Calculations on trigonal CdHgZnS3 (P3m1, #156) with PBEsol yield a conduction-band effective mass of 0.07 mₑ.
Calculations on rhombohedral GaAlNP (R3m, #160) (-0.5% (0001) biaxial strain) with HSE06 yield a computed bandgap of 0.0 eV.